MnFe3 (space group Pm-3m) by revTPSS → density of states within about 0.2 eV of the Fermi level 1.210 states/eV per atom, mean Fermi velocity 2.536 10⁵ m/s, spin polarisation near the Fermi level -25.89 %, largest spin moment on one atom 3.012 μB
MgTiPtCu (space group No. 216) by SOGGA11 → density of states within about 0.2 eV of the Fermi level 0.831 states/eV per atom, mean Fermi velocity 3.050 10⁵ m/s, shear modulus (Hill average) 48.03 GPa, Young's modulus (Hill average) 128.3 GPa, elastic constant C11 160.3 GPa, elastic constant C12 114.9 GPa